DFT results

With r²SCAN with HSE06 band edges, we obtain for substitutional oxygen on the phosphorus site in zinc-blende aluminum monophosphide [F-43m] a unpaired electrons (charge +1) of 0.00, a unpaired electrons (charge 0) of 1 and a unpaired electrons (charge -1) of 0.00.
With r²SCAN with HSE06 band edges, we obtain for substitutional carbon on the nitrogen site in ordered In$_{0.125}$Ga$_{0.875}$N [Cm] (site 2a at 0.69 0 0.0) (remark: further charges may be stable) a unpaired electrons (charge 0) of 1 and a unpaired electrons (charge -1) of 0.00.
With r²SCAN with HSE06 band edges, we obtain for substitutional lanthanum on the calcium site in K2NiF4-type calcium orthosilicate (remark: further charges may be stable) a unpaired electrons (charge +1) of 0.00 and a unpaired electrons (charge 0) of 1.
With r²SCAN with HSE06 band edges, we obtain for substitutional cobalt on the molybdenum site in double perovskite Sr$_{2}$CaMoO$_{6}$ a unpaired electrons (charge +1) of 4, a unpaired electrons (charge 0) of 3, a unpaired electrons (charge -1) of 2, a unpaired electrons (charge -2) of 1 and a unpaired electrons (charge -3) of 0.00.
With r²SCAN with HSE06 band edges, we obtain for substitutional lithium on the zinc site in SrZn$_{2}$(AsO$_{4}$)$_{2}$ [P2$_{1}$/c] (site 4e at 0.43 0.07 0.72) (remark: further charges may be stable) a unpaired electrons (charge +1) of 0.00, a unpaired electrons (charge 0) of 1 and a unpaired electrons (charge -1) of 0.00.
Calculations on substitutional carbon on the oxygen site in Hf$_{2}$ON$_{2}$ [I4/mmm] with r²SCAN with HSE06 band edges yield a unpaired electrons (charge +2) of 0.00, a unpaired electrons (charge 0) of 2, a unpaired electrons (charge -1) of 1 and a unpaired electrons (charge -2) of 0.00.
With r²SCAN+rVV10 with HSE06 band edges, we obtain for substitutional nitrogen on the selenium site in ordered MgTe$_{0.5}$Se$_{0.5}$ [I-42d] (remark: further charges may be stable) a unpaired electrons (charge 0) of 1 and a unpaired electrons (charge -1) of 0.00.
Calculations on an iron vacancy defect in orthorhombic iron ditelluride with r²SCAN with HSE06 band edges (remark: further charges may be stable) yield a unpaired electrons (charge 0) of 2, a unpaired electrons (charge -1) of 1 and a unpaired electrons (charge -2) of 0.00.
Calculations on P on Si's site in Ba2MgSi2O7 [C2/c] with r²SCAN with HSE06 band edges yield a unpaired electrons (charge +1) of 0.00, a unpaired electrons (charge 0) of 1 and a unpaired electrons (charge -1) of 0.00.
With r²SCAN with HSE06 band edges, we obtain for interstitial fluorine in Ba$_{4}$La$_{3}$F$_{17}$ [P1] a unpaired electrons (charge 0) of 1 and a unpaired electrons (charge -1) of 0.00.
With r²SCAN with HSE06 band edges, we obtain for a titanium vacancy defect in double perovskite lanthanum magnesium titanate (remark: further charges may be stable) a unpaired electrons (charge +3) of 1, a unpaired electrons (charge +2) of 0.00, a unpaired electrons (charge 0) of 0.00, a unpaired electrons (charge -2) of 0.00, a unpaired electrons (charge -3) of 1 and a unpaired electrons (charge -4) of 0.00.
Calculations on N on O's site in β-Sr2SiO4 [P21/c] (site 4e at 0.29 0.0 0.57) with r²SCAN with HSE06 band edges yield a unpaired electrons (charge +3) of 0.00, a unpaired electrons (charge +2) of 1, a unpaired electrons (charge +1) of 0.00, a unpaired electrons (charge 0) of 1 and a unpaired electrons (charge -1) of 0.00.
Calculations on substitutional tungsten on the niobium site in baddeleyite-type niobium(V) oxynitride with r²SCAN with HSE06 band edges (remark: further charges may be stable) yield a unpaired electrons (charge +1) of 0.00 and a unpaired electrons (charge 0) of 1.
With r²SCAN with HSE06 band edges, we obtain for substitutional magnesium on the scandium site in Ba$_{3}$Sc$_{4}$O$_{9}$ [R-3m] (site 6c at 0 0 0.28) a unpaired electrons (charge +1) of 0.00, a unpaired electrons (charge 0) of 1 and a unpaired electrons (charge -1) of 0.00.
With r²SCAN+rVV10 with HSE06 band edges, we obtain for substitutional antimony on the tellurium site in beta-tellurium(IV) oxide [Pbca] a unpaired electrons (charge +1) of 0.00, a unpaired electrons (charge 0) of 1 and a unpaired electrons (charge -1) of 0.00.
Calculations on a tin vacancy defect in wurtzite-stannite copper cadmium tin sulphide with r²SCAN with HSE06 band edges yield a unpaired electrons (charge -2) of 2.